Simulation summary

An O atom (bonded to 2 In, 1 Ga and 1 Zn; 3.33 Å from the defect) at an O vacancy (charge +2; the missing O was bonded to 3 In and 1 Ga; nearest metals In at 2.2 Å, Ga at 2.4 Å, In at 2.4 Å, In at 2.6 Å and Ga at 3.4 Å) in amorphous InGaZnO4 was studied in LAK on r²SCAN geometries (remark: such values missed their lab check; a learned potential made the glass), where its ¹⁷O quadrupole coupling C_Q (eQV_zz/h) equals -1.57 MHz.
An O atom (bonded to 1 Ga and 3 Zn at 1.87 to 2.23 Å) in amorphous 1:1:2 indium-gallium-zinc oxide (defect-free, melt-quenched sample 3) was studied in HSE06 on r²SCAN geometries (remark: such values missed their lab check; a learned potential made the glass), where its ¹⁷O quadrupole coupling C_Q (eQV_zz/h) equals 3.25 MHz.
Within LAK on r²SCAN geometries, an O atom (bonded to 4 In at 2.14 to 2.33 Å) in amorphous In-Ga-Zn oxide (In:Ga:Zn = 10:1:1) (defect-free, quenched sample 1) (remark: such values missed their lab check; a learned potential made the glass) is found to have a ¹⁷O quadrupole coupling C_Q (eQV_zz/h) of 1.21 MHz.
An O atom (bonded to 1 In and 2 Ga; to 2 In and 2 Ga without the defect; 3.61 Å from the defect) at an O vacancy (charge +2; the missing O was bonded to 2 In and 1 Ga; nearest metals In at 2.3 Å, Ga at 2.4 Å, In at 2.4 Å, In at 2.7 Å and Ga at 3.5 Å) in amorphous 2:1:1 indium-gallium-zinc oxide was studied in LAK on r²SCAN geometries (remark: such values missed their lab check; a learned potential made the glass; includes a lasting rearrangement of the glass), where its ¹⁷O quadrupole coupling C_Q (eQV_zz/h) equals -3.42 MHz.
An O atom (bonded to 3 Ga; 3.36 Å from the defect) at interstitial H (charge -1; as a hydroxyl; nearest metals Ga at 2.3 Å, Ga at 2.5 Å, Ga at 2.6 Å, Ga at 2.9 Å and Ga at 3.2 Å) in amorphous Ga2O3 was studied in r²SCAN (remark: such values missed their lab check; a learned potential made the glass; metals trap two of the electrons, and in HSE06 such forms are almost never as stable as charge +1; includes a lasting rearrangement of the glass), where its ¹⁷O quadrupole coupling C_Q (eQV_zz/h) equals 5.75 MHz and its quadrupolar asymmetry equals 0.51.
Within HSE06 on r²SCAN geometries, an O atom (bonded to 1 In, 2 Ga and 1 Zn at 1.83 to 2.39 Å) in amorphous In-Ga-Zn oxide (In:Ga:Zn = 4:1:1) (defect-free, quenched sample 1) (remark: such values missed their lab check; a learned potential made the glass) is found to have a ¹⁷O quadrupole coupling C_Q (eQV_zz/h) of -3.85 MHz.
An O atom (bonded to 1 In and 2 Ga; to 2 In and 2 Ga without the defect; 3.33 Å from the defect) at an O vacancy (charge +2; the missing O was bonded to 2 In and 1 Ga; nearest metals In at 2.3 Å, In at 2.3 Å, Ga at 2.4 Å, Zn at 2.6 Å and Zn at 3.4 Å) in amorphous In-Ga-Zn oxide (In:Ga:Zn = 4:2:3) was studied in LAK on r²SCAN geometries (remark: such values missed their lab check; a learned potential made the glass), where its ¹⁷O quadrupole coupling C_Q (eQV_zz/h) equals 5.77 MHz.
Within HSE06 on r²SCAN geometries, an O atom (bonded to 4 In; 3.49 Å from the defect) at interstitial H (charge +1; as a hydroxyl; nearest metals In at 2.7 Å, In at 2.8 Å, In at 2.8 Å, Ga at 3.0 Å and In at 3.2 Å) in non-crystalline In-Ga oxide of metal composition In:Ga = 3:1 (remark: such values missed their lab check; a learned potential made the glass; includes a lasting rearrangement of the glass) is found to have a ¹⁷O quadrupole coupling C_Q (eQV_zz/h) of -2.76 MHz.
An O atom (bonded to 4 In at 2.13 to 2.34 Å) in In₂O₃ in the amorphous phase (defect-free, melt-quenched sample 1) was studied in HSE06 on r²SCAN geometries (remark: such values missed their lab check; a learned potential made the glass), where its ¹⁷O quadrupole coupling C_Q (eQV_zz/h) equals -2.16 MHz.
Within HSE06 on r²SCAN geometries, an O atom (bonded to 2 Ga and 2 Zn; 2.60 Å from the defect) at an O vacancy holding one H (charge +1; as H on metal; the missing O was bonded to 3 Ga; nearest metals Ga at 1.9 Å, Ga at 2.4 Å, Ga at 2.6 Å, Ga at 3.0 Å and Zn at 3.3 Å) in amorphous Ga-Zn oxide (Ga:Zn = 2:1) (remark: such values missed their lab check; a learned potential made the glass; includes a lasting rearrangement of the glass) is found to have a ¹⁷O quadrupole coupling C_Q (eQV_zz/h) of 3.34 MHz.
An O atom (bonded to 2 In and 1 Ga; 3.17 Å from the defect) at interstitial H (charge +1; as a hydroxyl; nearest metals In at 2.6 Å, Ga at 2.8 Å, In at 2.8 Å, Ga at 3.0 Å and Ga at 3.0 Å) in non-crystalline In-Ga oxide of metal composition In:Ga = 1:1 was studied in LAK on r²SCAN geometries (remark: such values missed their lab check; a learned potential made the glass), where its ¹⁷O quadrupole coupling C_Q (eQV_zz/h) equals 3.79 MHz.
Within HSE06 on r²SCAN geometries, an O atom (bonded to 4 In; to 3 In without the defect; 2.72 Å from the defect) at interstitial H (charge -1; as H on metal; nearest metals In at 1.9 Å, In at 1.9 Å, In at 2.5 Å, In at 2.8 Å and Zn at 3.3 Å) in amorphous 5:1:3 indium-gallium-zinc oxide (remark: such values missed their lab check; a learned potential made the glass; usually not the lowest form at this charge) is found to have a ¹⁷O quadrupole coupling C_Q (eQV_zz/h) of 3.86 MHz.